DFT results

- Ge(100) (2×1) reconstructed surface with every dimer atom capped by one H, reaction Ge-H* + BuSH → Ge-SBu* + H2 (BuSH = butanethiol), supercell area 1.28 nm², p_gas = 10 Pa: transition-state theory on rev-vdW-DF2//r²SCAN+rVV10 (remark: not checked against measurements) log10 k_des (k_des in s⁻¹) for the gaseous product at 250 °C 12.8
- non-crystalline SiO2 with 4.1 surface OH groups per square nanometer, reaction O-H* + Ru(EtCp)2 → O-Ru(EtCp)* + EtCpH (Ru(EtCp)2 = bis(ethylcyclopentadienyl)ruthenium) at a full inhibitor layer of tris(dimethylamino)(methyl)silane (bound by SiMe(NMe2)3 + H* → SiC5H15N2* + C2H7N; 1.4 per nm²), supercell area 1.45 nm², p_gas = 10 Pa: transition-state theory on r²SCAN+rVV10 (remark: not checked against measurements; one patch of a glass that a learned potential made; the slab has a lower form; with estimated vibrations) log10 k_des (k_des in s⁻¹) for the gaseous product at 250 °C 2.6, log10 of the forward rate per site in s⁻¹ at 250 °C, ignoring the reverse reaction -19.0
- W (110), bare, reaction [C2H5O]* + HfCp2Me2 → Me* + [C2H5O]Hf(C5H5)2Me (HfCp2Me2 = bis(cyclopentadienyl)dimethylhafnium) at a full inhibitor layer of ethanol (bound by EtOH → C2H5O* + ½ H2; 6.7 per nm²), supercell area 1.48 nm², p_gas = 10 Pa: transition-state theory on optB88-vdW//r²SCAN+rVV10 (remark: not checked against measurements; the separated products may be too high; with estimated vibrations) log10 k_des (k_des in s⁻¹) for the gaseous product at 250 °C 12.6
- Mo (110), bare, reaction [CHO2]* + Mo(CO)6 → [CHO2]Mo(CO)5* + CO at a full inhibitor layer of HCOOH (bound by HCOOH → CHO2* + ½ H2; 7.2 per nm²), less one molecule per cell,, supercell area 1.54 nm², p_gas = 10 Pa: transition-state theory on r²SCAN+rVV10 (remark: not checked against measurements; with estimated vibrations) log10 k_des (k_des in s⁻¹) for the gaseous product at 250 °C 1.6, log10 γ (γ = reaction probability per collision) at 250 °C -12.9
- OH-covered Cu2O(100) (5.6 bridging OH per nm²), a model for native Cu oxide, reaction [C2H3O2]* + Ru(tmm)(CO)3 → [C2H3O2]Ru(tmm)(CO)2* + CO (Ru(tmm)(CO)3 = tricarbonyl(trimethylenemethane)ruthenium) at a full inhibitor layer of acetic acid (bound by AcOH + OH* → C2H3O2* + H2O; 5.6 per nm²), supercell area 1.43 nm², p_gas = 10 Pa: transition-state theory on HSE06-D3(BJ)//r²SCAN+rVV10 (remark: not checked against measurements; the separated products may be too high; with estimated vibrations) log10 k_des (k_des in s⁻¹) for the gaseous product at 250 °C 12.9
- amorphous WO3 with 4.1 OH/nm² (model of the native oxide on W), reaction [C4H12NSi]H* + Hf(NMe2)4 → [C4H12NSi]Hf(NMe2)3* + HNMe2 (Hf(NMe2)4 = tetrakis(dimethylamido)hafnium) at a full inhibitor layer of bis(dimethylamino)dimethylsilane (bound by SiMe2(NMe2)2 + 2 H* → SiC4H13N* + C2H7N; 2.0 per nm²), less one molecule per cell,, supercell area 1.46 nm², p_gas = 10 Pa: transition-state theory on r²SCAN+rVV10 (remark: not checked against measurements; one patch of a glass that a learned potential made; with estimated vibrations) log10 k_des (k_des in s⁻¹) for the gaseous product at 250 °C 9.5, log10 γ (γ = reaction probability per collision) at 250 °C -7.5
- amorphous Si3N4 with 4.3×10¹⁴ cm⁻² NH2 and 4.3×10¹⁴ cm⁻² NH, reaction N-H* + SiH3(NSi2H6) → N-SiH2(NSi2H6)* + H2, supercell area 1.16 nm², p_gas = 10 Pa: transition-state theory on rev-vdW-DF2//r²SCAN+rVV10 (remark: not checked against measurements; its edge-sharing tetrahedra may be unusually reactive; one patch of a glass that a learned potential made; the slab has a lower form; with estimated vibrations) log10 k_des (k_des in s⁻¹) for the gaseous product at 250 °C 12.7
- non-crystalline Al2O3 with 7.2 surface OH groups per square nanometer, reaction O-H* + AlMe2(OiPr) → O-AlMe2* + iPrOH (AlMe2(OiPr) = isopropoxodimethylaluminium), supercell area 1.11 nm², p_gas = 10 Pa: transition-state theory on optB88-vdW//r²SCAN+rVV10 (remark: not checked against measurements; includes a surface proton's move; one patch of a glass that a learned potential made; the slab has a lower form; with estimated vibrations) log10 k_des (k_des in s⁻¹) for the gaseous product at 250 °C 12.3
- amorphous HfO2 with 6.7 OH per nm², reaction C3H7Cl2OSi* + H2O → C3H8Cl2OSi + OH* at a full inhibitor layer of trichloro(propyl)silane (bound by Si(nPr)Cl3 + H* → SiC3H7Cl2* + HCl; 2.5 per nm²), 1.19 nm² cell, gas at 10 Pa: transition-state theory on r²SCAN+rVV10 (remark: this method missed its lab check on layers' densities and losses; one patch of a glass that a learned potential made) log10 k_des (k_des in s⁻¹) for the gaseous product at 250 °C 11.4, log10 γ (γ = reaction probability per collision) at 250 °C -6.8
- amorphous TiO2 with 4.1 OH per nm², reaction O-H* + TiCl4 → O-TiCl3* + HCl at a full inhibitor layer of acetic acid (bound by AcOH + OH* → C2H3O2* + H2O; 4.1 per nm²), less one molecule per cell,, 1.46 nm² cell, gas at 10 Pa: transition-state theory on r²SCAN+rVV10 (remark: not checked against measurements; one patch of a glass that a learned potential made; with estimated vibrations) log10 k_des (k_des in s⁻¹) for the gaseous product at 250 °C 13.0, log10 γ (γ = reaction probability per collision) at 250 °C -0.4
- Si(100) (2×1) reconstructed surface with every dimer atom capped by one H, reaction Ru(chd)(CO)3 → Ru(chd)(CO)2* + CO (Ru(chd)(CO)3 = tricarbonyl(1,3-cyclohexadiene)ruthenium), supercell area 1.18 nm², p_gas = 10 Pa: transition-state theory on rev-vdW-DF2//r²SCAN+rVV10 (remark: not checked against measurements) log10 k_des (k_des in s⁻¹) for the gaseous product at 250 °C 13.0
- fully OH-covered 4H-SiC(0001) with one OH on each top Si site, reaction O-H* + SiMe3(NMe2) → O-SiMe3* + HNMe2 (SiMe3(NMe2) = (dimethylamino)trimethylsilane), supercell area 0.98 nm², p_gas = 10 Pa: transition-state theory on optB88-vdW//r²SCAN+rVV10 (remark: not checked against measurements; on the hexagonally stacked one of this polytype's two terraces) log10 k_des (k_des in s⁻¹) for the gaseous product at 250 °C 12.5
- Co (0001), bare, reaction [C6H5N]H* + Hf(NMe2)4 → [C6H5N]Hf(NMe2)3* + HNMe2 (Hf(NMe2)4 = tetrakis(dimethylamido)hafnium) at a full inhibitor layer of aniline (bound by aniline → C6H6N* + ½ H2; 2.0 per nm²), less one molecule per cell,, supercell area 1.47 nm², p_gas = 10 Pa: transition-state theory on r²SCAN+rVV10 (remark: not checked against measurements; with estimated vibrations) log10 k_des (k_des in s⁻¹) for the gaseous product at 250 °C 12.2, log10 γ (γ = reaction probability per collision) at 250 °C -2.4
- amorphous MoO3 slab with a surface OH density of 4.1 per nm², modeling the native oxide on molybdenum, reaction [C2H5O]* + MoCl5 → Cl* + [C2H5O]MoCl4 at a full inhibitor layer of ethanol (bound by EtOH + OH* → C2H5O* + H2O; 3.4 per nm²), supercell area 1.46 nm², p_gas = 10 Pa: transition-state theory on optB88-vdW//r²SCAN+rVV10 (remark: not checked against measurements; in the adsorbed product the ligand only bridges to the surface; one patch of a glass that a learned potential made; with estimated vibrations) log10 k_des (k_des in s⁻¹) for the gaseous product at 400 °C 12.4
- TiN(100) (clean surface), reaction C5H7O2* + H2 → Hacac + H* at a full inhibitor layer of acetylacetone (enol) (bound by Hacac → C5H7O2* + ½ H2; 3.4 per nm²), supercell area 1.78 nm², p_gas = 10 Pa: transition-state theory on r²SCAN+rVV10 (remark: this method missed its lab check on layers' densities and losses) log10 k_des (k_des in s⁻¹) for the gaseous product at 250 °C 8.3, log10 γ (γ = reaction probability per collision) at 250 °C -17.8
- Si0.5Ge0.5(100)-2×1 surface with one hydrogen atom bonded to each end of every dimer, reaction Ge-H* + GeH4 → Ge-GeH3* + H2, supercell area 1.22 nm², p_gas = 10 Pa: transition-state theory on optB88-vdW//r²SCAN+rVV10 (remark: not checked against measurements; one random arrangement of the alloy) log10 k_des (k_des in s⁻¹) for the gaseous product at 250 °C 10.9
- hydroxylated m-ZrO2(-111) surface (4.5 bridging OH/nm²), reaction [C4H10O3P]H* + Ru(EtCp)2 → [C4H10O3P]Ru(EtCp)* + EtCpH (Ru(EtCp)2 = bis(ethylcyclopentadienyl)ruthenium) at a full inhibitor layer of butylphosphonic acid (bound by BuPO3H2 + OH* → PC4H10O3* + H2O; 4.5 per nm²), supercell area 1.33 nm², p_gas = 10 Pa: transition-state theory on r²SCAN+rVV10 (remark: not checked against measurements; the reference layer relaxed to a lower form; with estimated vibrations) log10 k_des (k_des in s⁻¹) for the gaseous product at 250 °C 6.7, log10 γ (γ = reaction probability per collision) at 250 °C -27.5
- AlN(0001) with 0.75 ML NH2 + 0.25 ML NH3 on the surface Al atoms, reaction N-H* + Hf(OiPr)4 → N-Hf(OiPr)3* + iPrOH (Hf(OiPr)4 = tetraisopropoxohafnium), supercell area 1.00 nm², p_gas = 10 Pa: transition-state theory on optB88-vdW//r²SCAN+rVV10 (remark: not checked against measurements; the polar slab has an unscreened field) log10 k_des (k_des in s⁻¹) for the gaseous product at 250 °C 13.0